Computed values

* gallium zinc oxide (amorphous, 1 Ga per 1 Zn), O atom (bonded to 2 Ga and 1 Zn at 1.81 to 1.95 Å) (the higher in coupling of 2 such), no defects, quench #7: DFT (r2SCAN) (remark: such values missed their lab check; a learned potential made the glass) quadrupole coupling C_Q of ¹⁷O 5.21 MHz, field-gradient asymmetry η 0.18